formula & symmetry & method & remark & ΔH$_{mix}$ relative to SrTaO$_{3}$ (Pm-3m) and SrNbO$_{3}$ (Pm-3m) [meV atom⁻¹] \\
\hline
NbO$_{9}$Sr$_{3}$Ta$_{2}$ & No. 164 & DFT (PBE) & doubtful: it includes the strain energy of another functional's geometry & -12.81 \\
Nb$_{2}$O$_{9}$Sr$_{3}$Ta & No. 164 & DFT (PBE) & doubtful: it includes the strain energy of another functional's geometry & -12.12 \\